Sc2InS (R3m) by HSE06 (remark: without LO-TO splitting) → highest zone-center phonon frequency 363 cm-1
Mg2CdZnO4 (P-4m2), +3% biaxial strain in the (001) plane by LDA → energy relative to the unstrained cell 3.800 meV/atom, mean in-plane stress, positive in tension 1.503 GPa
In3AlAs2Bi2 (P3m1) by r²SCAN+D4 (remark: doubtful: it includes the strain energy of another functional's geometry) → formation energy -0.2 eV/atom
AlGa3P2Sb2 (C2) by PBEsol → bulk modulus 67 GPa
MoPt4 (I4/m), +1% isotropic strain within the (001) plane by PBEsol → density of states within about 0.2 eV of the Fermi level 0.909 states/eV per atom, energy relative to the unstrained cell 3.593 meV/atom, mean in-plane stress, positive in tension 3.804 GPa
VRh2Ag (Ama2) by r2SCAN → density 10.62 g/cm³, mean distance to the nearest neighbour 2.604 Å, lattice constant a 4.370 Å, lattice constant b 9.641 Å, lattice constant c 5.415 Å, mean distance from the Ag site to its 12 nearest neighbours 2.740 Å
VMoSi (Ima2) by HSE06 (remark: doubtful: it includes the strain energy of another functional's geometry) → formation energy -0.4 eV/atom
RbO2Cl (Cmcm), +1% biaxial strain in the (001) plane by LDA → lowest optical phonon at the zone centre (negative if imaginary) 20.60 cm⁻¹, mean electronic relative permittivity 2.811, long-wavelength refractive index (mean over directions) 1.677
MgYSn2 (P4/mmm), sheared by +2.25% between the [001] and [110] axes by PET-OMat-S (machine-learned potential) → energy relative to the unstrained cell 0.955 meV/atom, shear stress 0.542 GPa
Ba4Se2BrCl3 (Cm), on the lattice of Sr4Se2BrCl3 by GW (G0W0@r²SCAN) → theoretical smallest direct gap 4.593 eV
Ni2CuAl2 (P3m1) by r2SCAN → lattice constant a 3.948 Å, lattice constant c 4.834 Å, density 5.978 g/cm³, mean distance to the nearest neighbour 2.374 Å
AgCuBi (F-43m) by HSE06 → density of states within about 0.4 eV of the Fermi level 0.324 states/eV per atom, highest zone-centre vibration of the computed cell 158.8 cm⁻¹
La2YNi2 (Cmmm) by MACE-MPA-0 (machine-learned potential) → volume 25 Å³/atom
Pt2CuAl (Fm-3m) by PET-OMAD-S (machine-learned potential) → formation energy -0.7 eV/atom
Th4N4Br3Cl (I4mm) by HSE06 → theoretical band gap 3.7 eV
In2GaAlP4 (P-4m2) by r²SCAN+rVV10 (remark: doubtful: it includes the strain energy of another functional's geometry) → formation energy -0.5 eV/atom
V3NbC2N2 (Pmm2) by PBEsol → volume 9 Å³/atom
LaScNi2Ga2 (C2/m) by HSE06 → theoretical band gap 0.0 eV
LiCdSeCl (R3m), on the lattice of LiMgSeCl by r2SCAN → mean distance to the nearest neighbour 2.478 Å, mean distance from the Cd site to its 4 nearest neighbours 2.562 Å
W3Fe (Cmmm) by HISS → theoretical band gap 0.0 eV
InAu2Sb (Pm), +1.5% uniaxial strain along [010], other dimensions held by HSE06 (remark: doubtful: it relaxed to a cell whose proportions differ from the given one's by over 8%) → density of states within about 0.2 eV of the Fermi level 0.336 states/eV per atom, mean Fermi velocity 10.05 10⁵ m/s, energy relative to the unstrained cell 1.487 meV/atom, uniaxial stress, positive in tension 1.427 GPa
La3CuGe3 (Imm2) by MACE-MPA-0 (machine-learned potential) → volume 25 Å³/atom
ScVO4 (P2/c) by PBEsol → lowest optical phonon at the zone centre (negative if imaginary) 82.34 cm⁻¹, mean electronic relative permittivity 6.707, long-wavelength refractive index (mean over directions) 2.590
In3NbO4 (Imm2) by PBEsol → formation energy -1.5 eV/atom